DFT results

Task: estimate the HSE06 on r²SCAN geometries result for a Ga atom (with a share of the trapped electrons; neighbours O at 1.84, 1.91 and 1.91 Å; nearest metal In at 2.67 Å; 1.42 Å from the defect) at an O vacancy (charge 0; the missing O was bonded to 1 In, 1 Ga and 1 Zn; nearest metals In at 1.4 Å, Ga at 1.4 Å, Zn at 2.6 Å, Zn at 3.4 Å and Zn at 3.5 Å) in low-density non-crystalline InGaZnO4 (mass density 5.24 g/cm³) (remark: such values missed their lab check; a learned potential made the glass).
Answer: quadrupole coupling C_Q of ⁷¹Ga -17.9 MHz and field-gradient asymmetry η 0.63